Computed values

r2SCAN+rVV10 run on manganese rhodium sulfide Mn7Rh8S [No. 221] finished: density = 9.34 g/cm³, E_compound − E_competing phases = 66 meV/atom, cohesion energy = 4.99 eV per atom, density of states at the Fermi energy = 0.57 per eV per atom
r2SCAN meta-GGA run on Cr-Ag-Al compound CrAgAl2 [No. 129] finished: density = 6.00 g/cm³, E_compound − E_competing phases = 68 meV/atom, cohesion energy = 3.48 eV per atom, density of states at the Fermi energy = 0.23 per eV per atom
r2SCAN meta-GGA run on V4MnNiIrSn [No. 160] finished: density = 9.34 g/cm³, E_compound − E_competing phases = 155 meV/atom, cohesion energy = 4.85 eV per atom, density of states at the Fermi energy = 0.45 per eV per atom
r2SCAN meta-GGA run on Na-Mg-Pb compound Na2MgPb [No. 194] finished: density = 4.08 g/cm³, E_compound − E_competing phases = -34 meV/atom, cohesion energy = 1.93 eV per atom, density of states at the Fermi energy = 0.02 per eV per atom
r2SCAN meta-GGA run on Ta2ON2 [No. 157] finished: density = 11.81 g/cm³, E_compound − E_competing phases = 92 meV/atom, cohesion energy = 7.43 eV per atom
r2SCAN+rVV10 run on SnIrTeSe6 [R-3] finished: density = 6.81 g/cm³, E_compound − E_competing phases = 15 meV/atom, cohesion energy = 3.59 eV per atom
r2SCAN+rVV10 run on Ag2Zn3SiAs4 [P-3m1] finished: density = 6.20 g/cm³, E_compound − E_competing phases = 311 meV/atom, cohesion energy = 2.72 eV per atom, density of states at the Fermi energy = 0.37 per eV per atom
r2SCAN meta-GGA run on Ti8Co2CuC8 [I4/mmm] finished: density = 5.51 g/cm³, E_compound − E_competing phases = 67 meV/atom, cohesion energy = 6.64 eV per atom, density of states at the Fermi energy = 0.14 per eV per atom